DFT results

## Ca5Te4Se (space group Immm, #71)
r2SCAN+SOC results
Seebeck coefficient S (undoped, DOS scattering, 900 K): 62 uV/K

## Na2PtS2 (space group Cmc2_1, #36)
r2SCAN+SOC results
remark: The undoped crystal's own electrons and holes change the coefficient by 10 μV/K or more up to 10¹⁸ per cm³ at 900 K, and the second set's often at heavier doping and lower temperature too. Those values hang on the gap, and on giving electrons and holes the same relaxation time. r2SCAN usually makes a gap too narrow. HSE06 gives these bands a gap of 2.26 eV
Seebeck coefficient S (undoped, DOS scattering, 900 K): -691 uV/K